Computed values

Task: estimate the harmonic transition-state theory on optB88-vdW//rev-vdW-DF2 result for the reaction Ru(EtCp)2* → Ru(cyclo[C(CH2CH3)CCHCHCH])(EtCp)* + H* on Ru(10-15) precovered with 5.9 NH per nm² (cell cross-section 1.69 nm^2) (remark: the same calculation in rev-vdW-DF2 missed its lab check on clean surfaces' barriers; the layer rearranges into a higher form than its reference, and a lower one may exist; the search may have missed a lower arrangement of the layer; the barrier may be too low, as DFT didn't follow the whole path; may be too fast, as any rise to the separated fragments isn't counted).
Answer: decadic logarithm of the reactive sticking coefficient at 300 °C in the absence of blocking by the layer 0.0

Task: estimate the harmonic transition-state theory on RPBE//rev-vdW-DF2 result for the reaction Ir(EtCp)(cod)* → Ir(cyclo[CCH2CH2CHCHCH2CH2CH])(EtCp)* + H* on Ir(211) precovered with 5.5 H per nm² (1.82 nm² cell, cod: 1,5-cyclooctadiene) (remark: the barrier may be far too high, as the path may not begin at the reactant's lowest pose; any barrier to entering the layer is left out; may be too fast, as any rise to the separated fragments isn't counted).
Answer: decadic logarithm of the reactive sticking coefficient at 300 °C in the absence of blocking by the layer -20.0

Q: What does harmonic transition-state theory on RPBE//rev-vdW-DF2 give for the reaction Mo((CH3)3CN)2(N(CH3)2)2* → Mo((CH3)3CN)(N(CH3)2)2* + (CH3)3CN* on Mo(321) precovered with 7.8 H per nm² (1.67 nm² cell) (remark: may be too fast, as any rise to the separated fragments isn't counted)?
A: The decadic logarithm of the reactive sticking coefficient at 300 °C in the absence of blocking by the layer is -12.4.